Simulation summary

When MoAm2N4 [Fddd, No. 70] is calculated with r²SCAN, the states at the Fermi level is 0.53 per eV per atom.
We ran r2SCAN+rVV10 on GaLa6Sb2 [P-62m, No. 189] and found that its states at the Fermi level is 0.52 per eV per atom.
When Ru4MnZr3 [P4/mmm, No. 123] is calculated with r²SCAN, the states at the Fermi level is 0.41 per eV per atom.
When Ag2MgCa3 [P4/mmm, No. 123] is calculated with r²SCAN, the states at the Fermi level is 0.80 per eV per atom.